Calculated properties

We ran SCAN on V13O16 (Fmm2, #42) and found that its atomic volume is 9.9 Å³ per atom.
We ran DFT (r2SCAN) on Ti3N2Cl2 (R-3m, #166) and found that its net magnetization is 0.00 μB per atom.
When In3O2 (P-3m1, #164) is calculated with DFT-PBEsol, the net magnetization is 0.00 μB per atom.
When Tl2Ta3NbO11 (C2/c, #15) is calculated with hybrid DFT (HSE06), the calculated minimum direct band gap is 3.04 eV.
We ran DFT (r2SCAN) on Na6CaBi2Mg2HgO12 (P2, #3) and found that its formation energy from the elements is -1.80 eV/atom.
When Cu9Al3Ge (P-43m, #215) is calculated with DFT (r2SCAN), the ρλ is 24.3 10⁻¹⁶ Ω m², the best-axis ρλ product is 24.3 10⁻¹⁶ Ω m², the ρλ figure of merit along the least favorable axis is 24.3 10⁻¹⁶ Ω m² and the current spin polarization (I_maj − I_min)/(I_maj + I_min) is 0.00 %.
We ran isotropic Eliashberg theory in r2SCAN on Sc2NbC2Se (P-3m1, #164) (spin-orbit: if heavy) and found that its isotropic Eliashberg Tc is 1.3 K.
We ran DFT (r2SCAN) on CoNi3Be5 (P-31m, #162) (remark: the magnetic order is undecided) and found that its net magnetization is 0.00 μB per atom.